Calculated properties

Crystal; System; Functional; Remark; Result
thermal ALD of Cu on Cu(111) from [CuCl]3, then N2H4; doses: 10 Pa for 2 s then 100 Pa for 10 s, with 5 s purges; a mean-field microkinetic model on RPBE//rev-vdW-DF2 (worse than guessing on published processes); "this model missed its lab check; growth may be false or begin too cold, as the functionals may put it too far downhill"; "lower limit of the ALD temperature window (scanned from 50 to 400 °C) 375 °C; upper temperature limit of the ALD window (scanned from 50 to 400 °C) 375 °C"
plasma-free ALD of Ir metal on Ir(111) by successive pulses of IrCl(CO)3, O2 and NH3; doses: 10 Pa for 2 s then 100 Pa for 10 s then 100 Pa for 10 s, with 5 s purges; a mean-field microkinetic model on r2SCAN+rVV10//rev-vdW-DF2 (worse than guessing on published processes); "this model missed its lab check; the model has no sink for the precursor's carbon, so any that stays limits growth; near this end, growth may be false, as it's under a layer whose volatility is assumed"; lower limit of the ALD temperature window (scanned from 50 to 400 °C) 225 °C
AB-type thermal ALD of Ru on Ru(10-15) (A = RuCp2, B = H2O); doses: 10 Pa for 2 s then 100 Pa for 10 s, with 5 s purges; a mean-field microkinetic model on r2SCAN+rVV10//rev-vdW-DF2 (worse than guessing on published processes); "this model missed its lab check; every site acts as a step edge in the model; the precursor already loosens a ligand as it lands; the model has no sink for the precursor's carbon, so any that stays limits growth"; lower limit of the ALD temperature window (scanned from 50 to 400 °C) 250 °C
thermal ALD of Mo on Mo(110) from Mo(C6H6)2, then N2O; doses: 10 Pa for 2 s then 100 Pa for 10 s, with 5 s purges; a mean-field microkinetic model on RPBE//rev-vdW-DF2 (worse than guessing on published processes); "this model missed its lab check; the model has no sink for the precursor's carbon, so any that stays limits growth; saturation is unsure, as dense layers rebuild the surface; near this end, the lack of growth may be false, as a ligand can't leave in the model"; lower limit of the ALD temperature window (scanned from 50 to 400 °C) 125 °C
thermal ALD process for NiSi2 with Ni(CH2CHCH2)2 as the first precursor and Si2H6 as the second reactant on Si-terminated NiSi2(111); doses: 10 Pa for 2 s then 100 Pa for 10 s, with 5 s purges; a mean-field microkinetic model on r2SCAN+rVV10//rev-vdW-DF2 (worse than guessing on published processes); "this model missed its lab check; growth from the precursor alone may be false; the model has no sink for the precursor's carbon, so any that stays limits growth; saturation is unsure, as dense layers rebuild the surface; a dose's limit may be the assumed depth at some temperatures"; lower limit of the ALD temperature window (scanned from 50 to 400 °C) 225 °C
Rh(EtCp)(COD)/purge/N2H4/purge recipe for thermal ALD of Rh on Rh(111); doses: 10 Pa for 2 s then 100 Pa for 10 s, with 5 s purges, cod: 1,5-cyclooctadiene; a mean-field microkinetic model on optB88-vdW//rev-vdW-DF2 (worse than guessing on published processes); "this model missed its lab check; the model has no sink for the precursor's carbon, so any that stays limits growth; near this end, the cycles swing, perhaps falsely, and their mean is taken"; lower limit of the ALD temperature window (scanned from 50 to 400 °C) 325 °C
thermal ALD of Ni2Si on Ni-terminated δ-Ni2Si(100) (axes b < a < c) from Ni(tmeda)Cl2, then SiHCl3, then H2; doses: 10 Pa for 2 s then 100 Pa for 10 s then 100 Pa for 10 s, with 5 s purges, tmeda: tetramethylethylenediamine; a mean-field microkinetic model on optB88-vdW//rev-vdW-DF2 (worse than guessing on published processes); "this model missed its lab check; growth from the precursor alone may be false; the model has no sink for the precursor's carbon, so any that stays limits growth; some by-products' volatility is assumed; a dose's limit may be the assumed depth at some temperatures"; lower limit of the ALD temperature window (scanned from 50 to 400 °C) 100 °C
thermal ALD of TiSi2 on Si-terminated C54-TiSi2(111) from TiF4, then SiH3Cl; doses: 10 Pa for 2 s then 100 Pa for 10 s, with 5 s purges; a mean-field microkinetic model on r2SCAN+rVV10//rev-vdW-DF2 (worse than guessing on published processes); "this model missed its lab check; some by-products' volatility is assumed; saturation is unsure, as dense layers rebuild the surface; a dose's limit may be the assumed depth at some temperatures"; lower limit of the ALD temperature window (scanned from 50 to 400 °C) 275 °C
thermal ALD of RhSi on Si-terminated MnP-type RhSi(011) (axes b < a < c) from RhCp(CO)2, then SiH4, then H2; doses: 10 Pa for 2 s then 100 Pa for 10 s then 100 Pa for 10 s, with 5 s purges; a mean-field microkinetic model on r2SCAN+rVV10//rev-vdW-DF2 (worse than guessing on published processes); "this model missed its lab check; the model has no sink for the precursor's carbon, so any that stays limits growth; the window has gaps"; lower limit of the ALD temperature window (scanned from 50 to 400 °C) 325 °C